DFT results

crystal; space group; system; method; remark; conductance per unit width in the ballistic limit (Fermi energy shifted by -0.2 eV) [G₀/nm]; conductance per unit width in the ballistic limit (Fermi energy shifted by -0.1 eV) [G₀/nm]; conductance per unit width in the ballistic limit (Fermi energy shifted by +0.1 eV) [G₀/nm]; conductance per unit width in the ballistic limit (Fermi energy shifted by +0.2 eV) [G₀/nm]
Ir; Fm-3m; free-standing 1.78 nm thick (111) film, 8 atomic layers, with 7.8 F atoms/nm² adsorbed in an ordered layer on the top face, 300 K, current along [1-21]; DFT (r2SCAN); not checked against measurements; 35.6; 35.0; 34.0; 34.8
CoSi2; Fm-3m; free-standing (111) nanofilm (thickness 1.12 nm), atomic layers: 11, termination: Si on both faces, as-cut spacing to next Si layer: 1.53 Å, temperature: 300 K, transport direction: [10-1]; PBEsol on rescaled r2SCAN geometries; not checked against measurements; 11.6; 10.6; 10.6; 10.3